RhIrAl4 [No. 123] by PBEsol → density of electronic states g(E) within roughly 0.4 eV on either side of the Fermi level 0.346 states/eV per atom
Sc3TlB [No. 166] by r2SCAN → density of electronic states g(E) within roughly 0.4 eV on either side of the Fermi level 0.855 states/eV per atom
4H-NbSe2 [P-6m2] by rev-vdW-DF2 → density of electronic states g(E) within roughly 0.4 eV on either side of the Fermi level 0.744 states/eV per atom
SrNiAl2 [No. 63] by r²SCAN+rVV10 → density of electronic states g(E) within roughly 0.4 eV on either side of the Fermi level 0.477 states/eV per atom
Zr2Ge [No. 140] by LDA → density of electronic states g(E) within roughly 0.4 eV on either side of the Fermi level 0.607 states/eV per atom
Nb3Mo5CN7 [Pm] by r²SCAN+D3(BJ)-ATM → density of electronic states g(E) within roughly 0.4 eV on either side of the Fermi level 0.288 states/eV per atom
Mn2CoGa [No. 216] by LAK → density of electronic states g(E) within roughly 0.4 eV on either side of the Fermi level 0.577 states/eV per atom, spin polarisation of the electronic states near the Fermi level -31.51 %, maximum local spin moment 3.637 μ_B
MgSc2Ru4Al [No. 123] by r²SCAN+SOC → density of electronic states g(E) within roughly 0.4 eV on either side of the Fermi level 0.938 states/eV per atom
Fe2BiSbO8 [Immm] by r²SCAN+rVV10 (remark: not the ground state) → density of electronic states g(E) within roughly 0.4 eV on either side of the Fermi level 0.082 states/eV per atom, spin polarisation of the electronic states near the Fermi level 80.53 %, maximum local spin moment 4.088 μ_B
D019 Ti3Sn, point defect Pb_{Sn}, 25% Pb doping by WC → density of electronic states g(E) within roughly 0.4 eV on either side of the Fermi level 1.275 states/eV per atom
CaPd4Al6 [No. 187], neutral point defect Pd_{i}, calculated in a cell of 33 atoms by r2SCAN → density of electronic states g(E) within roughly 0.4 eV on either side of the Fermi level 0.307 states/eV per atom
Ca2Pd3AgAs4 [P-4m2], Mg substituting for Ag, 1 in 4 by PBEsol → density of electronic states g(E) within roughly 0.4 eV on either side of the Fermi level 0.348 states/eV per atom